{"compound": "monoclinic hafnium oxide", "space_group": "P2_1/c, monoclinic", "system": "complex of N in an interstitial position and a substitutional Ti impurity at the Hf site (N(i)–Ti(Hf)), N↑ − N↓ equivalent to 1 μB at q = 0 and 0 μB at q = -1", "method": "HSE06", "remark": "one charge is never the lowest (negative U); such energies were too low in their lab check", "vertical emission energy if radiative (electron capture at charge 0) [eV]": 1.60, "vertical photoionization energy (electron release from charge -1) [eV]": 4.64}
{"compound": "hexagonal gallium nitride", "system": "complex of F in an interstitial position and a substitutional P impurity at the N site (F(i)–P(N)), M_tot = 1 μ_B at q = +2, M_tot = 0 μ_B at q = +1, metastable state at q = +1", "method": "HSE06", "remark": "it has rearranged away from the named sites; one charge is never the lowest (negative U); such energies were too low in their lab check", "vertical emission energy if radiative (electron capture at charge +2) [eV]": 0.96, "vertical photoionization energy (electron release from charge +1) [eV]": 2.39, "vertical emission energy if radiative (hole capture at charge +1) [eV]": 0.82, "vertical photoionization energy (hole release from charge +2) [eV]": 2.25}
{"compound": "α-quartz silica", "space_group": "P3_221, trigonal", "system": "complex of an O vacancy and a substitutional Al impurity at the Si site (V(O)–Al(Si)), N↑ − N↓ equivalent to 1 μB at q = 0 and 0 μB at q = -1", "method": "HSE06", "remark": "one charge is never the lowest (negative U); such energies were too low in their lab check", "vertical emission energy if radiative (electron capture at charge 0) [eV]": 2.08, "vertical photoionization energy (electron release from charge -1) [eV]": 5.98, "vertical emission energy if radiative (hole capture at charge -1) [eV]": 1.84, "vertical photoionization energy (hole release from charge 0) [eV]": 5.74}
{"compound": "alpha-alumina", "system": "Fe in an interstitial position (Fe(i)), N↑ − N↓ equivalent to 1 μB at q = +3 and 0 μB at q = +2", "method": "r²SCAN", "remark": "the spin is unsure; a lower electronic state was found; such energies were too low in their lab check", "vertical emission energy if radiative (electron capture at charge +3) [eV]": 4.69, "vertical photoionization energy (electron release from charge +2) [eV]": 6.86, "vertical emission energy if radiative (hole capture at charge +2) [eV]": 0.29, "vertical photoionization energy (hole release from charge +3) [eV]": 2.46}